Computed values

DFT (r2SCAN) run on MgNiO2 (I41/amd) (remark: not the ground state) finished: length of lattice vector a = 4.194 Å, unit cell dimension c = 8.365 Å, D_calc = 5.192 g/cc, avg. NN distance rNN = 2.089 Å
DFT (LDA) run on MnCoIrSn (Pmmm, orthorhombic) finished: computed energy gap = 0.0 eV